Simulation summary

Crystal	Space group	Case	Theory	Remark	Result
hexagonal iron aluminum germanide (Fe$_{6}$AlGe)	P$\bar{6}$m2	Al$_\text{Fe}$[0] center (site 2 of 2), 24-atom simulation cell	PBEsol	-	density of states N(E) averaged over approximately E$_{F}$ ± 0.4 eV 0.872 states/eV per atom; spin polarization around the Fermi energy -24.91 %; total magnetization of the cell 33.25 μB; maximum spin magnetic moment on a single atom 2.115 μB
HfZr2Ni3Ga3	Amm2	-	r2SCAN	-	volume per atom 15.4 Å³/atom
tetragonal sodium cadmium tin sulfide (Na$_{2}$CdSnS$_{4}$)	I$\bar{4}$	Sr$_\text{Na}$ center (site 2 of 2), 1 out of 8	HSE06	doubtful: it includes the strain energy of another functional's geometry	ΔE$_{sub}$ -0.27 eV
MgZn6O7	Cm	neutral Zn vacancy (site 4 of 6), 28-atom cell, from the pure elements	HSE06	doubtful: it includes the strain energy of another functional's geometry	ΔE$_{f}$ 6.92 eV